Calculated properties

Compound & Symmetry & Case & Functional & Remark & ⁶⁷Zn isotropic hyperfine interaction A_iso [MHz] & ⁶⁷Zn dipolar hyperfine coupling T (A∥ = a_iso + 2T) [MHz] \\
\hline
InGaZnO4 & #10 & Si atom occupying a Ga lattice site adjacent to the O self-interstitial, Ga and Zn ordered in rows, charge 0, spin 1/2, about C1 symmetry, nucleus: Zn with 5 O at 2.00 to 2.28 Å, 2.36 Å from the atom with the most spin & PBEsol on HSE06 geometries & this charge is never the stable one; the isotropic part lacks core polarization & -4.90 & 2.24 \\
wurtzite ZnO & - & Mg atom occupying a Zn lattice site adjacent to a Zn vacancy, charge -1, spin 1/2, about Cs symmetry, nucleus: Zn with 4 O at 1.96 to 1.98 Å, 3.55 Å from the atom with the most spin & DD-PBE0 on HSE06 geometries & the isotropic part lacks core polarization & -1.85 & -0.11 \\